DFT results

Compound  Space group  System  Functional  Result
C3 Ti2 V1  I4/mmm  -  GGA-PBEsol  average volume per atom 9.5 Å³ per atom
Al2PSb  P-4m2  on the lattice of Al2PAs  GGA-PBEsol  calculated energy gap 0.22 eV
C15 ZrW2  -  -  GGA-PBEsol  intrinsic resistivity at 300 K 11.5 uOhm cm
Cl4 Cs1 K3  Pm-3m  -  PET-OMAD-S (machine-learned potential)  Voigt–Reuss–Hill shear modulus 8.67 GPa; Young's modulus E in the Hill approximation 22.35 GPa; maximum zone-centre phonon frequency ω_max of the modelled cell 167.4 cm⁻¹; energy relative to the composition-weighted average of KCl and CsCl in their Fm-3m forms 32.57 meV atom⁻¹; polycrystalline Poisson's ratio ν (Hill average) 0.289; aggregate compressional wave velocity VP 3.487 km/s